First-principles data

- interfacial Cl in the Rh(111)/N-TiN(111) coincidence interface (N-terminated TiN), 1 solute per 1.00 nm², 16:13 surface unit cell match, twist angle 13.9°, TiN strain -0.4% and -0.4%: RPBE (remark: the same calculation in r2SCAN missed its lab check; an idealized interface, with no sites tried inside the TiN) solute-induced change in the work of separation per solute atom in the Rice-Wang model, solute on the TiN side after fracture (negative = embrittling) -3.32 eV
- S at the Σ13 (431)[-111] symmetric tilt grain boundary in bcc Mo, one solute atom per 1.01 nm²: r2SCAN meta-GGA (remark: only its sign was checked against measurements) effect of solute on work of separation, per solute atom, Rice-Wang (positive = cohesion-enhancing, negative = embrittling), ground-state solute site on either fracture surface -2.60 eV, Δ(2γ_int), solute at its most stable site on either fracture surface -0.41 J/m²
- theta-phase CuAl2, (101)[010] symmetric tilt GB, P on Al site, solute concentration at the boundary of 1 atom/0.92 nm²: DFT (PBEsol) (remark: not checked against measurements; a lower structure of the clean boundary exists) effect of solute on work of separation, per solute atom, Rice-Wang (positive = cohesion-enhancing, negative = embrittling), ground-state solute site on either fracture surface -0.59 eV
- (011) twin boundary in MnP-type NiSi with interstitial O, solute concentration at the boundary of 1 atom/0.66 nm²: RPBE (remark: not checked against measurements) change in Griffith work of interfacial separation per solute atom (Rice-Wang, negative if embrittling), solute kept at the site where cleavage finds it -2.49 eV
- In at the Ta-terminated Cu(111)/B1-TaN(111) coincidence interface, 1 solute per 0.72 nm², 13:9 surface unit cell match, twist angle 13.9°, TaN strain -2.3% and -2.3%: r2SCAN meta-GGA (remark: this method missed its lab check; an idealized interface, with no sites tried inside the TaN; the partner has distorted; the conductor would break within itself first) Rice-Wang strengthening energy per solute atom (positive = strengthening, negative = embrittling), solute remaining on the Cu surface -0.97 eV, work of separation with solute minus that without, per area (solute on the Cu side of the fracture) -0.22 J/m²
- Cd impurity at the Σ7 (321)[-111] symmetric tilt grain boundary of face-centered cubic Al, solute concentration at the boundary of 1 atom/1.19 nm²: r2SCAN meta-GGA (remark: only its sign was checked against measurements) effect of solute on work of separation, per solute atom, Rice-Wang (positive = cohesion-enhancing, negative = embrittling), ground-state solute site on either fracture surface -0.40 eV, Δ(2γ_int), solute at its most stable site on either fracture surface -0.05 J/m²
- Mo substitution for Si at the (011) TB of C54 TiSi2, Γ = 1/1.13 atoms/nm², orthorhombic axes labelled so that a < b < c: RPBE (remark: not checked against measurements; the fracture surfaces are metastable) effect of solute on work of separation, per solute atom, Rice-Wang (positive = cohesion-enhancing, negative = embrittling), ground-state solute site on either fracture surface -0.38 eV
- P at the Σ9 (114)[1-10] symmetric tilt grain boundary in fcc Rh, one solute atom per 1.23 nm²: RPBE (remark: only its sign in r2SCAN was checked against measurements; the fracture surfaces are metastable) effect of solute on work of separation, per solute atom, Rice-Wang (positive = cohesion-enhancing, negative = embrittling), ground-state solute site on either fracture surface -1.51 eV